formula & case & functional & remark & mean F-Si ICOHP for added F bonded to 1 Si [eV] & mean ICOBI per F–Si bond, added F with 1 Si neighbors \\
\hline
Si(111), with one H on each top Si atom, after replacing 2.6 H per nm² by F & 1.15 nm² cell & r2SCAN+rVV10 & from a provisional projection & -7.93 & 0.65 \\